* UPu2F8 (C2/m, No. 12): r²SCAN+U magnetic moment per atom 1.27 μB/atom
* LaMn4Am3O12 (Pm, No. 6): r²SCAN+U magnetic moment per atom 0.10 μB/atom
* Sc2ZrRu3Si3 (Amm2, No. 38): r²SCAN magnetic moment per atom 0.01 μB/atom
* RbEu(NH2)3 (C2/c, No. 15): r²SCAN magnetic moment per atom 0.63 μB/atom